At the r²SCAN0 level, Cd3ZnS3Te (space group P3m1) (at 2 GPa) shows a calculated direct band gap of 1.592 eV.
At the SCAN+rVV10 level, Pd$_3$Sb$_4$ (space group C2/m, #12) (at a pressure of 7.5 GPa) shows a reflectance at 589 nm of 63.27 %, a RI at 589 nm of 2.661, an optical constant k at λ = 589 nm of 3.946, a RI at 193 nm of 1.389 and an optical constant k at λ = 193 nm of 2.244.
At the WC level, Ni$_2$Si (space group P6$_3$/mmc, #194) (same cell size and shape as Pt$_2$Si) shows a magnetic moment per atom of 0.00 μ_B/atom.
According to evGW0@r²SCAN, ordered KTa$_{0.5}$Nb$_{0.5}$O$_3$ (space group Fm-3m, #225) has a calculated E$_{gap}$ of 3.18 eV. Measurements on KTa0.5Nb0.5O3 (alloy) find a band gap of 3.6 eV.
According to vdW-DF-cx, CuSn$_3$Zn$_2$O$_6$ (space group Cmm2, #35) (remark: doubtful: it includes the strain energy of another functional's geometry) has an E$_f$ of -1.07 eV per atom.
At the AM05 level, V$_2$Pd$_3$Pt$_3$ (space group Pmmm, #47) (same cell size and shape as Nb$_2$Pd$_3$Pt$_3$) shows a calculated E$_{gap}$ of 0.00 eV.
According to PBEsol, Ti$_3$Ag$_2$ (space group I4/mmm, #139) has a softest optical mode frequency at q = 0 (negative if unstable) of 124.9 cm⁻¹.
At the HSE06 level, Bi$_2$Pb$_2$O$_7$ (space group Fd-3m, #227) shows a calculated E$_{gap}$ of 3.06 eV.
According to r²SCAN, ordered SnS$_{0.2}$Te$_{0.8}$ (space group R-3m, #166) has a lattice constant a of 4.430 Å, a lattice parameter c of 54.00 Å, a crystallographic density D$_x$ of 6.165 g/cm³, an average nearest-neighbour interatomic distance of 3.108 Å, a distance from sulfur to the closest atom in its first coordination shell of 2.964 Å and a distance from sulfur to the furthest atom in its first coordination sphere of 2.964 Å.
According to PBEsol, ReGe (space group P2$_1$3, #198) (same cell size and shape as MnGe) has an electronic density of states near the Fermi level (within about 0.2 eV) of 0.602 states/eV per atom.
According to r²SCAN, SrCu$_6$F$_8$ (space group R-3, #148) has a crystallographic density D$_x$ of 5.536 g/cm³, an average nearest-neighbour interatomic distance of 2.005 Å, a lattice constant a of 8.543 Å and a ⟨d$_{NN}$⟩ (Cu site, 7-fold coordination) of 2.332 Å.
At the EV93 level, HgMg2S2Se (space group R3m) shows an effective mass of electrons of 0.19 mₑ.
According to rev-vdW-DF2, HfSn$_2$Se$_6$ (space group C2/m, #12) has an E$_f$ of -0.63 eV per atom.
According to LDA, Hf$_2$CrMn (space group Fm-3m, #225) (-3% strain along [111], no Poisson relaxation) has a magnetic moment per atom of 0.38 μ_B/atom.
According to r²SCAN, P3-type NaVS$_2$ (+2% uniaxial deformation along [11-20]) (remark: not the ground state) has a calculated E$_{gap}$ of 0.00 eV.
According to LDA, Fe$_3$CoSi$_4$ (space group R3, #146) has an electronic density of states near the Fermi level (within about 0.2 eV) of 0.866 states/eV per atom, a spin polarization P close to the Fermi level of 13.32 % and a maximum local spin moment of 0.371 μ_B.
According to r²SCAN+SOC, SnGe$_5$ (space group P2$_1$/m, #11) has an electronic density of states near the Fermi level (within about 0.4 eV) of 0.041 states/eV per atom.
According to r²SCAN, Mg$_3$WNi$_{12}$ (space group P4/mmm, #123) has a magnetic moment per atom of 0.18 μ_B/atom.
According to SevenNet-l3i5 (machine-learned potential), HfPdCu (space group I4mm) has a softest optical mode frequency at q = 0 (negative if unstable) of 126.4 cm⁻¹.
According to PBEsol, RbNa$_2$Bi (space group Pmmn, #59) has an E$_f$ of -0.38 eV per atom.
At the PBEsol level, Cs4Ca4AsPSb2 (space group Fmm2) shows a V/N of 38.3 Å³ per atom.
According to rVV10, C$_{20}$H$_{20}$F$_6$O$_4$PS$_{12}$ (space group P-1, #2) (+1.5% uniaxial deformation along [010]) has an electronic density of states near the Fermi level (within about 0.4 eV) of 0.068 states/eV per atom.
At the SCAN level, PbHgS$_2$ (space group I-42d, #122) shows an effective mass of electrons of 0.84 mₑ.
According to r²SCAN, SrC$_2$ (space group C2/m, #12) (remark: doubtful) has a directionally averaged hole effective mass (harmonic mean) of 3.411 mₑ.
According to r²SCAN+D3(BJ)-ATM, C5H6N2S4 (space group P-1) (at 6 GPa) has a calculated E$_{gap}$ of 0.23 eV.
According to PBEsol, SrZnOTe (space group P6$_3$mc, #186) has a lattice constant a of 4.153 Å, a lattice parameter c of 12.28 Å, a crystallographic density D$_x$ of 5.371 g/cm³ and an average nearest-neighbour interatomic distance of 2.224 Å.
At the HSE06 level, SrMnAs (space group P4/nmm, #129) (at a pressure of 4.5 GPa) (remark: doubtful: it relaxed to a cell whose proportions differ from the given one's by over 8%) shows a V/N of 22.3 Å³ per atom.
According to HSE06, V$_7$Mn (space group I4/mmm, #139) has an E$_f$ of 0.12 eV per atom.
At the HSE06 level, ordered Cd$_{0.2}$Zn$_{0.8}$S$_{0.4}$Se$_{0.6}$ (space group R3m, #160) shows a V/N of 22.9 Å³ per atom.
According to r²SCAN, Sr$_3$MnN$_3$ (space group P6$_3$/m, #176) (AFM, alternating (0001) planes) has a crystallographic density D$_x$ of 4.455 g/cm³ and an average nearest-neighbour interatomic distance of 2.131 Å.
According to PET-OMat-S (machine-learned potential), Nb$_4$W$_5$Co (space group P4/mmm, #123) has a softest optical mode frequency at q = 0 (negative if unstable) of 41.62 cm⁻¹.
At the LDA level, AgIn$_3$As$_2$S$_2$ (space group P-4m2, #115) shows an arithmetic mean of the Voigt and Reuss shear moduli of 20.80 GPa, a VRH-averaged elastic modulus E of 56.36 GPa, a C$_{11}$ of 103.9 GPa, a C$_{12}$ of 38.34 GPa, a C$_{13}$ of 54.99 GPa and a C$_{33}$ of 78.18 GPa.